InGa2BSb3P [Cm], +2% biaxial strain in the (010) plane by r2SCAN meta-GGA (remark: doubtful: the k-mesh, or the interpolation on it, may be too coarse; without LO-TO splitting) -> highest zone-center phonon frequency 546 cm-1
rhombohedral Li2CsSbBr6 [No. 148] by optB88-vdW -> lowest optical phonon at the zone centre (negative if imaginary) 33.49 cm⁻¹
orthorhombic AlAgS2 [No. 33], under 6 GPa by r2SCAN meta-GGA -> change in volume -7.337 %
monoclinic ordered Mg0.4Cd0.2Hg0.2Zn0.2Se [No. 8], using the Mg2CdHgZnS5 cell parameters by HISS+SOC -> computed band gap 2.71 eV